According to PET-OMAD-S (machine-learned potential), CaRh₂S₆ (P3̄1m, #162) has a formation enthalpy of -0.6 eV/atom.

At the rev-vdW-DF2 level, TaMo3SSe7 (Pm) shows a formation enthalpy of -0.7 eV/atom.

According to PBEsol+D3(BJ), Cs₃Rb₂CuBiSb (R3m, #160) (remark: doubtful: it includes the strain energy of another functional's geometry) has a formation enthalpy of -0.3 eV/atom.

According to PET-OMAD-S (machine-learned potential), Cd4HgSTe4 (Cm) has a formation enthalpy of -0.4 eV/atom.

At the vdW-DF-cx level, Ba₃Nb₂TiO₉ (P3̄m1, #164) (remark: doubtful: it includes the strain energy of another functional's geometry) shows a formation enthalpy of -3.4 eV/atom.

At the r2SCAN+D3(BJ) level, TaWSSe₃ (P3̄m1, #164) shows a formation enthalpy of -0.8 eV/atom.

According to r2SCAN-L, Mg₂NiCu (Fm3̄m, #225) has a formation enthalpy of -0.1 eV/atom.

At the GGA-PBEsol level, Pb₂ZnWO₆ (Fm3̄m, #225) shows a formation enthalpy of -1.7 eV/atom.